crystal, system, functional, remark, result
unsupported 5-cation-layer HfO2 (111) slab cleaved from the cubic Fm-3m phase, "44 Å² surface cell, 2 O swapped for NH on each of the top and bottom faces", one-shot HSE06 on r2SCAN+rVV10 orbitals and geometries, "not checked against measurements; the film left that phase as it relaxed, and what it became depends on the search; sensitive to the arrangement of H; the k-mesh can miss a band edge", ionization energy averaged over both surfaces 6.15 eV; electron affinity averaged over both surfaces 1.08 eV; calculated energy band gap (counting any surface states) 5.07 eV
"m-ZrO2 (001) slab in vacuum (P21/c, 6 cation layers)", "2 × 1 lateral supercell, no passivation, La_Zr ×1 and F_O ×1 per 54 Å² cell, dopants in the second cation plane", one-shot HSE06 on r2SCAN+rVV10 orbitals and geometries, not checked against measurements; the k-mesh can miss a band edge, "ionization energy of the surface near the dopants 8.99 eV; far-side ionization potential (IP) 8.63 eV; electron affinity (E_vac − E_C), near-dopant face 3.69 eV; electron affinity of the far surface 3.34 eV; calculated energy band gap (counting any surface states) 5.29 eV"
a free-standing (011) film of 12 cation layers cut from polar orthorhombic (Pca21) Hf0.5Zr0.5O2, "polar axis c, Hf and Zr in alternate planes, bare", r2SCAN+rVV10, the same calculation in HSE06 missed its lab check; it may have no barrier to the lower form; only metastable; the k-mesh can miss a band edge, ionisation potential from the bulk valence band maximum at the positively polarised face 5.00 eV; depth of the bulk valence band maximum below the vacuum level of the negative polar face 7.99 eV